Compound	Space group	Functional	E_f [eV per atom]
ScPtPdZn	I-4m2	r2SCAN meta-GGA	-0.9